Calculated properties

At the RPBE on rescaled r2SCAN geometries level, cleavage fracture on a (111) plane decorated with Mn_Al substitutional defects in aluminum (space group Fm-3m, No. 225) (manganese sheet concentration 3.63/nm², equivalent to 1 in every 4 primitive planar cells, neutral supercell, split at an interlayer distance of 2.30 Å) (remark: not checked against measurements) shows an ideal work of separation to form two relaxed surfaces of 1.635 J m-2.